Computed values

formula	method	remark	result
amorphous As5Se50Te45	r2SCAN+rVV10	a learned potential made the glass	ρ 5.105 g cm⁻³; Young modulus 16.3 GPa; average coordination number 2.18; average bond length 2.598 Å; E_form 0.0909 eV per atom
amorphous SiO2–ZnO–SnO2–WO3 (30 mol% SiO2, 30 mol% ZnO, 20 mol% SnO2, 20 mol% WO3)	r2SCAN+rVV10	a learned potential made the glass	ρ 4.962 g cm⁻³; Young modulus 72.1 GPa; mean cation coordination number 4.62; average bond length 1.876 Å; E_form -2.20 eV per atom
amorphous W58B37Ta5	DFT (r2SCAN)	a learned potential made the glass	ρ 15.84 g cm⁻³; average coordination number 11.5; average bond length 2.612 Å; E_form 0.0134 eV per atom
amorphous B48H46N6 at 1.757 g/cm³	r2SCAN+rVV10	a learned potential made the glass	Young modulus 121 GPa; average coordination number 5.83; average bond length 1.753 Å; E_form -0.111 eV per atom; calculated pressure 11 GPa
amorphous Se54As46	r2SCAN with HSE06's shift	a learned potential made the glass	refractive index (1550 nm) 2.915
amorphous Sb50S30Ga13Ge7	r2SCAN+rVV10	a learned potential made the glass	ρ 5.045 g cm⁻³; Young modulus 36.7 GPa; average coordination number 3.09; average bond length 2.622 Å; E_form -0.182 eV per atom
amorphous Fe53Co34B13	DFT (r2SCAN)	a learned potential made the glass	ρ 7.846 g cm⁻³; average coordination number 12.3; average bond length 2.488 Å; E_form 0.0401 eV per atom
amorphous TiO2–Nb2O5 (82.4 mol% TiO2, 17.6 mol% Nb2O5)	r2SCAN with HSE06's shift	a learned potential made the glass	calculated Tauc gap 4.13 eV; refractive index (633 nm) 2.312
amorphous B78C13H9 (2.095 g/cm3)	DFT (r2SCAN)	a learned potential made the glass	zero-frequency dielectric constant 13.5
amorphous Se53.5As24Ge11.5Si11	r2SCAN+D3	a learned potential made the glass	E_form -0.168 eV per atom
amorphous HfO2–La2O3–TiO2 (53.4 mol% HfO2, 24.2 mol% La2O3, 22.4 mol% TiO2)	r2SCAN+rVV10	a learned potential made the glass	ρ 7.215 g cm⁻³; Young modulus 107 GPa; mean cation coordination number 6.47; average bond length 2.253 Å; E_form -3.71 eV per atom
amorphous Te69Se26Ge5	r2SCAN with HSE06's shift	a learned potential made the glass	refractive index (1550 nm) 4.457
amorphous SiO2-K2O (molar ratio 94.7:5.3)	r2SCAN+rVV10	a learned potential made the glass	ρ 2.285 g cm⁻³; Young modulus 66.0 GPa; mean cation coordination number 4.36; average bond length 1.846 Å; E_form -2.95 eV per atom
amorphous ZnO–WO3–Ga2O3 (68.1 mol% ZnO, 22 mol% WO3, 9.9 mol% Ga2O3)	DFT (r2SCAN)	a learned potential made the glass	zero-frequency dielectric constant 12.2
amorphous La2O3-BaO (molar ratio 85.2:14.8)	r2SCAN with HSE06's shift	a learned potential made the glass	calculated Tauc gap 4.77 eV; refractive index (633 nm) 2.051
amorphous Bi2O3–PbO–TeO2 (46 mol% Bi2O3, 24.8 mol% PbO, 29.2 mol% TeO2)	r2SCAN+rVV10	a learned potential made the glass	ρ 7.824 g cm⁻³; Young modulus 35.7 GPa; mean cation coordination number 4.80; average bond length 2.255 Å; E_form -1.25 eV per atom
amorphous Si76B24 oxynitride with 50% N	DFT (r2SCAN)	a learned potential made the glass	zero-frequency dielectric constant 5.86
amorphous Ge20S30Te30Se20	DFT (r2SCAN)	a learned potential made the glass	zero-frequency dielectric constant 13.3
amorphous Si0.93B0.07O0.71N0.84	DFT (r2SCAN)	a learned potential made the glass	zero-frequency dielectric constant 6.05
amorphous C95B5 (3.262 g/cm3)	r2SCAN+rVV10	a learned potential made the glass	Young modulus 852 GPa; average coordination number 3.92; average bond length 1.550 Å; E_form 0.541 eV per atom; calculated pressure 5.9 GPa
amorphous Sb56S31Si13	r2SCAN with HSE06's shift	a learned potential made the glass	refractive index (1550 nm) 4.433
amorphous Al20Zr80	DFT (r2SCAN)	a learned potential made the glass	ρ 5.949 g cm⁻³; average coordination number 12.1; average bond length 3.138 Å; E_form -0.0908 eV per atom
amorphous Ni44Pt31B18P7	DFT (r2SCAN)	a learned potential made the glass	ρ 12.78 g cm⁻³; average coordination number 11.1; average bond length 2.491 Å; E_form -0.184 eV per atom
amorphous Si20Te80	r2SCAN with HSE06's shift	a learned potential made the glass; this method failed a lab check: Tauc gap, between like materials	calculated Tauc gap 0.891 eV
amorphous Sb28Se52Te20	r2SCAN+rVV10	a learned potential made the glass	ρ 5.340 g cm⁻³; Young modulus 19.9 GPa; average bond length 2.678 Å; E_form -0.0897 eV per atom
amorphous Se75Te20Ge5	r2SCAN+rVV10	a learned potential made the glass	ρ 4.585 g cm⁻³; Young modulus 14.1 GPa; average coordination number 2.15; average bond length 2.463 Å; E_form 0.0542 eV per atom
amorphous S50Sb33Se10Ge7	DFT (r2SCAN)	a learned potential made the glass	zero-frequency dielectric constant 18.1
amorphous B54N36Si10 at 2.648 g/cm³	r2SCAN+rVV10	a learned potential made the glass	Young modulus 286 GPa; average bond length 1.653 Å; E_form -0.545 eV per atom; calculated pressure 3.8 GPa
amorphous Ge50Sb10Sn5Te35	r2SCAN with HSE06's shift	a learned potential made the glass; this method failed a lab check: Tauc gap, between like materials	calculated Tauc gap 0.278 eV
amorphous Si0.56Al0.29Y0.15O1.34N0.29	DFT (r2SCAN)	a learned potential made the glass	zero-frequency dielectric constant 7.89
amorphous Te61S24As15	r2SCAN+rVV10	a learned potential made the glass	ρ 4.921 g cm⁻³; Young modulus 18.5 GPa; average coordination number 2.27; average bond length 2.607 Å; E_form 0.0705 eV per atom
amorphous Ge40Se35As25	r2SCAN with HSE06's shift	a learned potential made the glass; this method failed a lab check: Tauc gap, between like materials	calculated Tauc gap 0.722 eV